formula & method & remark & result \\
\hline
La0.73Y0.18Ba0.09Ox glass & r2SCAN+rVV10 & a learned potential made the glass & density 5.914 g/cm³; Young's modulus 72.7 GPa; mean coordination of the cations 6.10; mean bond length 2.446 Å; formation energy -3.59 eV/atom \\
Al0.67B0.2Si0.13Ox glass & r2SCAN+rVV10 & a learned potential made the glass & density 2.835 g/cm³; Young's modulus 119 GPa; mean coordination of the cations 4.21; mean bond length 1.723 Å; formation energy -3.02 eV/atom \\
Al0.74Y0.15Ti0.11Ox glass & r2SCAN+rVV10 & a learned potential made the glass & density 3.681 g/cm³; Young's modulus 141 GPa; mean coordination of the cations 5.09; mean bond length 1.930 Å; formation energy -3.34 eV/atom \\
hafnium yttrium oxynitride glass (Hf0.64Y0.36O1.369N0.301) & r2SCAN+rVV10 & a learned potential made the glass & density 8.044 g/cm³; Young's modulus 143 GPa; mean coordination of the cations 6.13; mean bond length 2.187 Å; formation energy -3.39 eV/atom \\
Zr0.84Si0.11Sr0.05Ox glass & r2SCAN+rVV10 & a learned potential made the glass & density 5.053 g/cm³; Young's modulus 120 GPa; mean coordination of the cations 6.23; mean bond length 2.128 Å; formation energy -3.56 eV/atom \\
amorphous Sn62In25Ga8Zn5 oxide & r2SCAN+rVV10 & a learned potential made the glass & density 6.549 g/cm³; Young's modulus 116 GPa; mean coordination of the cations 5.66; mean bond length 2.074 Å; formation energy -1.77 eV/atom \\
amorphous Fe65Zr20Co9Si6 & r2SCAN & a learned potential made the glass & density 7.328 g/cm³; mean coordination 12.5; mean bond length 2.708 Å; formation energy -0.0386 eV/atom \\
Ge0.4Se0.39Si0.21 glass & r2SCAN+rVV10 & a learned potential made the glass & density 4.258 g/cm³; Young's modulus 43.4 GPa; mean coordination 3.22; mean bond length 2.413 Å; formation energy -0.0884 eV/atom \\
Hf0.56Si0.29Sc0.15Ox glass & r2SCAN+rVV10 & a learned potential made the glass & density 6.502 g/cm³; Young's modulus 119 GPa; mean coordination of the cations 5.50; mean bond length 2.000 Å; formation energy -3.49 eV/atom \\
Te0.4Sb0.39Si0.21 glass & r2SCAN+rVV10 & a learned potential made the glass & density 5.212 g/cm³; Young's modulus 24.1 GPa; mean coordination 2.86; mean bond length 2.716 Å; formation energy 0.0579 eV/atom \\
Ta0.59Bi0.41Ox glass & r2SCAN+rVV10 & a learned potential made the glass & density 8.196 g/cm³; Young's modulus 67.2 GPa; mean coordination of the cations 5.73; mean bond length 2.122 Å; formation energy -2.49 eV/atom \\
Al0.66Nb0.34Ox glass & r2SCAN+rVV10 & a learned potential made the glass & density 3.803 g/cm³; Young's modulus 113 GPa; mean coordination of the cations 4.92; mean bond length 1.871 Å; formation energy -3.05 eV/atom \\
antimony-selenium glass (40 at.% Sb and 60 at.% Se) & r2SCAN+rVV10 & a learned potential made the glass & density 5.209 g/cm³; Young's modulus 18.2 GPa; mean coordination 2.54; mean bond length 2.641 Å; formation energy -0.195 eV/atom \\
Te0.37Ge0.36Se0.27 glass & r2SCAN+rVV10 & a learned potential made the glass & density 5.000 g/cm³; Young's modulus 21.8 GPa; mean coordination 2.71; mean bond length 2.547 Å; formation energy -0.0485 eV/atom \\
Hf0.84Zr0.11Al0.05Ox glass & r2SCAN+rVV10 & a learned potential made the glass & density 8.859 g/cm³; Young's modulus 144 GPa; mean coordination of the cations 6.43; mean bond length 2.101 Å; formation energy -3.70 eV/atom \\
amorphous Si74Y15Ge11 oxide & r2SCAN+rVV10 & a learned potential made the glass & density 2.870 g/cm³; Young's modulus 65.7 GPa; mean coordination of the cations 4.25; mean bond length 1.762 Å; formation energy -2.93 eV/atom \\
S0.36Sb0.35Se0.16Ge0.13 glass & r2SCAN+rVV10 & a learned potential made the glass & density 4.410 g/cm³; Young's modulus 22.2 GPa; mean coordination 2.65; mean bond length 2.516 Å; formation energy -0.161 eV/atom \\
HfTiOx glass (Hf:Ti = 90:10) & r2SCAN+rVV10 & a learned potential made the glass & density 8.976 g/cm³; Young's modulus 148 GPa; mean coordination of the cations 6.31; mean bond length 2.086 Å; formation energy -3.69 eV/atom \\
zinc indium tin oxide glass (In/(Zn+In+Sn) = 0.34, Sn/(Zn+In+Sn) = 0.26) & r2SCAN+rVV10 & a learned potential made the glass & density 6.441 g/cm³; Young's modulus 115 GPa; mean coordination of the cations 5.26; mean bond length 2.084 Å; formation energy -1.71 eV/atom \\
Sn0.52Si0.27In0.21Ox glass & r2SCAN+rVV10 & a learned potential made the glass & density 5.562 g/cm³; Young's modulus 109 GPa; mean coordination of the cations 5.31; mean bond length 1.996 Å; formation energy -2.06 eV/atom \\
indium tin oxide glass (Sn/(In+Sn) = 0.47) & r2SCAN+rVV10 & a learned potential made the glass & density 6.711 g/cm³; Young's modulus 114 GPa; mean coordination of the cations 5.77; mean bond length 2.117 Å; formation energy -1.77 eV/atom \\
Te0.44Ge0.4Ga0.16 glass & r2SCAN+rVV10 & a learned potential made the glass & density 5.467 g/cm³; Young's modulus 38.5 GPa; mean coordination 3.28; mean bond length 2.634 Å; formation energy -0.0335 eV/atom \\
Sn0.47Ga0.22In0.22W0.09Ox glass & r2SCAN+rVV10 & a learned potential made the glass & density 6.498 g/cm³; Young's modulus 116 GPa; mean coordination of the cations 5.55; mean bond length 2.038 Å; formation energy -1.87 eV/atom \\
hafnium oxide glass & r2SCAN+rVV10 & a learned potential made the glass & density 9.479 g/cm³; Young's modulus 154 GPa; mean coordination of the cations 6.46; mean bond length 2.105 Å; formation energy -3.72 eV/atom \\